DFT results

α-quartz SiO2(0001) at an F density of 9.7 per nm², etch step (*O)SiF3 + Cl2(g) → *OCl + SiClF3(g) (Cl2 breaking the last Si-O back bond; once the site has reacted with 1 HF), 1.44 nm² cell; rev-vdW-DF2//r2SCAN+rVV10 (remark: r2SCAN+rVV10 missed its lab check on barriers; a lower path may exist); activation energy from the adsorbed state 2.54 eV; energy of the TS referenced to the separated reactants 2.36 eV; E_a,rev (from the adsorbed products) 1.15 eV; largest cumulative energy rise from any state to a later one on the reaction and desorption pathway 2.54 eV
Ge(111) with one H on each top Ge atom, etch step (*Ge)GeCl3 + Cl(g) → *Ge• + GeCl4(g) (Cl• breaking the last Ge-Ge back bond), 1.25 nm² cell; r2SCAN+rVV10 (remark: this method missed its lab check on barriers; a barrierless path may exist; any barrier to the etchant's arrival is left out; its electronic state is in doubt; semilocal DFT tends to lower or remove radicals' barriers; the saddle covers only a later part of the step); energy barrier from the start of the reaction path 0.27 eV; largest cumulative energy rise from any state to a later one on the reaction and desorption pathway 0.44 eV